Simulation summary

ReU₃O₁₂ (space group Im3̄m)
functional: PBEsol
remark: doubtful
shortest Re nearest-neighbour distance: 1.895 Å
maximum distance from Re to its first-shell neighbors: 1.895 Å

VMoReSe₅Te (space group Cm)
functional: HSE06+D3
shortest Re nearest-neighbour distance: 2.479 Å
maximum distance from Re to its first-shell neighbors: 2.487 Å